Simulation summary

When CaPN in P21/m, #11 is calculated with LDA (remark: doubtful: it includes the strain energy of another functional's geometry), the formation energy from the elements is -1.07 eV/atom.

When Na4GaCl5 in C2/m is calculated with r2SCAN, the formation energy from the elements is -1.80 eV/atom.

When Hf2S4Br3Cl in P1 is calculated with rVV10, the formation energy from the elements is -1.41 eV/atom.

We ran LDA on SnPtO4 in I41md, #109 and found that its formation energy from the elements is -1.44 eV/atom.

We ran SevenNet-0 (machine-learned potential) on LaNb2Ru3 in P4/mmm, #123 and found that its formation energy from the elements is -0.30 eV/atom.

When Hf2Ti2Ru in R-3m is calculated with SCAN+rVV10, the formation energy from the elements is -0.44 eV/atom.

When SnTeSe4 in C2/m, #12 is calculated with HSE06+D3(BJ), the formation energy from the elements is -0.20 eV/atom.

We ran HSE06 on Ti2ZrC in C2/m, #12 and found that its formation energy from the elements is -0.52 eV/atom.